Computed values

With GGA-PBEsol, we obtain for Pt diffusion along the Σ5(210)[001] STGB in fcc Rh (remark: the same calculation in r2SCAN missed its lab check) a ΔE for moving the solute from its most stable bulk Rh site to the segregation site (negative = downhill) of -0.28 eV.

Calculations on S diffusion along the coincidence interface of Rh(111) with N-terminated wurtzite AlN(000-1) (matched at 4:3 surface cells, rotated by 30°, AlN strained by -0.1% and -0.1%) with RPBE (remark: the same calculation in r2SCAN missed its lab check; an idealized interface; may depend on the cell's width) yield a ΔE for moving the solute from its most stable bulk Rh site to the segregation site (negative = downhill) of -1.66 eV.

With GGA-PBEsol, we obtain for interfacial diffusion of Co along the Ti-terminated Rh(111)–TiN(111) coincidence boundary (commensurate 16:13 interface supercell, rotated 13.9°, TiN strained -0.4%/-0.4%) (remark: the same calculation in r2SCAN missed its lab check; an idealized interface) a ΔE for moving the solute from its most stable bulk Rh site to the segregation site (negative = downhill) of -0.07 eV.

With r²SCAN, we obtain for interfacial diffusion of N at the Rh(111)/α-quartz SiO₂(0001) coincidence interface with O termination (commensurate 13:4 interface supercell, rotated 13.9°, SiO₂ strained -1.5%/-1.5%) (remark: this method missed its lab check; an idealized interface; some host atoms leave their sites in the lowest form) a ΔE for moving the solute from its most stable bulk Rh site to the segregation site (negative = downhill) of -1.10 eV.